{"formula": "Ni5AuZn6", "sg": "Pmmm, #47", "case": "+1% uniaxial deformation along [100]", "xc": "AM05", "density of states within about 0.4 eV of the Fermi level [states/eV per atom]": 0.348}
{"formula": "WTaAg2", "sg": "Imm2, #44", "case": "at 12 GPa", "xc": "AM05", "remark": "doubtful: the cells may differ in a second way, such as a distortion that only some of them made, so their differences needn't come from the stated change", "density of states within about 0.2 eV of the Fermi level [states/eV per atom]": 0.808, "mean Fermi velocity [10⁵ m/s]": 3.576}
{"formula": "Mg2SnSiN4", "sg": "I-4, #82", "case": "biaxially strained by +4.5% in the (001) plane", "xc": "PBE+D3(BJ)", "calculated band gap [eV]": 2.0}
{"formula": "Ti5SnN6", "sg": "C2/m", "xc": "LDA", "density of states within about 0.4 eV of the Fermi level [states/eV per atom]": 0.443}
{"formula": "GaBNP", "sg": "P-6m2, #187", "case": "biaxially strained by +1.2% in the (0001) plane", "xc": "PBE+D4", "volume [Å³ per atom]": 15}
{"formula": "LiGaO2", "sg": "Pna21", "xc": "HSE06@PBE", "calculated band gap [eV]": 5.3, "measured": "band gap 5.2 eV"}
{"formula": "sinoite (disilicon dinitride oxide)", "case": "under biaxial strain of -4.5% in the (001) plane, other dimensions fixed", "xc": "HSE06@PBE", "calculated band gap [eV]": 7.1}
{"formula": "NbTiSe4", "sg": "Pmn2_1, #31", "xc": "MACE-MPA-0 (machine-learned potential)", "remark": "without LO-TO splitting", "highest zone-center phonon frequency [cm⁻¹]": 252}
{"formula": "AlB2-type vanadium diboride", "xc": "WC", "formation energy [eV per atom]": -0.8, "measured": "formation enthalpy -203.9 kJ/mol (hexagonal)"}
{"formula": "MnPtSe2", "sg": "P-3m1, #164", "xc": "PBE", "formation energy [eV per atom]": -0.2}
{"formula": "V3WO8", "sg": "P1, #1", "xc": "HSE03", "largest spin moment on one atom [μB]": 1.451}
{"formula": "Mo4S4Se3Te", "sg": "Pm, #6", "xc": "r2SCAN+rVV10", "density [g/cm³]": 6.050, "mean distance to the nearest neighbour [Å]": 2.458, "lattice constant a [Å]": 5.632, "lattice constant b [Å]": 3.269, "lattice constant c [Å]": 13.07, "β of the conventional cell [°]": 90.70}